Computed values

Task: estimate the r2SCAN result for Ni3Si (Pm-3m).
Answer: density of states within about 0.2 eV of the Fermi level 0.548 states/eV per atom, mean Fermi velocity 1.572 10⁵ m/s, shear modulus (Hill average) 119.8 GPa, Young's modulus (Hill average) 308.2 GPa, elastic constant C11 354.8 GPa and elastic constant C12 183.8 GPa
Experimentally, it has a Young's modulus of 139.3 GPa.

Q: What does rSCAN give for hexagonal ScP (scandium monophosphide) (P$\bar{6}$m2, No. 187) (-3% axial strain in the [11$\bar{2}$0] direction)?
A: The density of states within about 0.2 eV of the Fermi level is 0.084 states/eV per atom.

Q: What does LDA give for hexagonal Hf$_4$C$_2$AsSe (P$\bar{6}$m2, No. 187) (-0.75% (0001) biaxial strain)?
A: The density of states within about 0.2 eV of the Fermi level is 0.319 states/eV per atom.

Q: What does rev-vdW-DF2 give for hexagonal ReVSe$_2$Te$_2$ (P$\bar{6}$m2, No. 187) (fixed MoReSe$_2$Te$_2$ cell)?
A: The density of states within about 0.2 eV of the Fermi level is 0.604 states/eV per atom, the spin polarisation near the Fermi level is -23.41 % and the largest spin moment on one atom is 0.784 μB.

Q: What does v2-sregTM give for NdAuAl (P-62m) (on the lattice of NdCuAl) (remark: doubtful)?
A: The density of states within about 0.2 eV of the Fermi level is 0.772 states/eV per atom.

Task: estimate the PBEsol result for NiPt6In (P4/mmm) (+2% biaxial strain in the (100) plane, other dimensions held).
Answer: density of states within about 0.2 eV of the Fermi level 1.344 states/eV per atom, energy relative to the unstrained cell 18.57 meV/atom and mean in-plane stress, positive in tension 9.346 GPa

Q: What does LDA give for orthorhombic CuPd$_5$ (Cmmm, No. 65)?
A: The density of states within about 0.2 eV of the Fermi level is 1.414 states/eV per atom.

Task: estimate the r²SCAN+rVV10 result for tetragonal AgTa (P4/nmm, No. 129).
Answer: density of states within about 0.2 eV of the Fermi level 0.775 states/eV per atom and mean Fermi velocity 4.354 10⁵ m/s

Task: estimate the PBEsol result for tetragonal Ga$_4$AuPt$_3$Sr$_2$ (P$\bar{4}$m2, No. 115) (-1% (001) biaxial strain).
Answer: density of states within about 0.2 eV of the Fermi level 0.508 states/eV per atom, energy relative to the unstrained cell 0.747 meV/atom and mean in-plane stress, positive in tension -0.533 GPa

Task: estimate the r2SCAN result for Cu2Ag6In (Immm).
Answer: density of states within about 0.2 eV of the Fermi level 0.269 states/eV per atom

Task: estimate the PBEsol result for hexagonal Nb$_3$Zr$_3$Ge$_2$Si (P$\bar{6}$2m, No. 189).
Answer: density of states within about 0.2 eV of the Fermi level 0.709 states/eV per atom

Q: What does PBEsol give for rhombohedral FeZr$_3$Se$_6$ (R$\bar{3}$, No. 148)?
A: The density of states within about 0.2 eV of the Fermi level is 0.594 states/eV per atom, the spin polarisation near the Fermi level is -50.30 % and the largest spin moment on one atom is 2.607 μB.